Within rev-vdW-DF2//r2SCAN+rVV10, the reaction Hf* + 4 F* + 2 Sn(acac)2(g) → Hf vacancy + HfF2(acac)2(g) + 2 SnF(acac)(g) at a top Hf atom (originally bonded to 6 F) on (1̄11)-oriented HfF₄ surface (lateral cell area of 1.78 nm²) (remark: r2SCAN+rVV10 missed its lab check on which materials etch) is found to have an overall reaction energy per atom removed of 1.47 eV. The reaction Ga* + 3 F* + 3 NH3(g) → Ga vacancy + Ga(NH2)3(g) + 3 HF(g) at a top Ga atom (originally bonded to 5 F) on GaF₃(011̄2) (5-fold-coordinated site) (lateral cell area of 2.01 nm²) was studied in r2SCAN+rVV10 (remark: this method missed its lab check on which materials etch), where its overall reaction energy per atom removed equals 6.20 eV.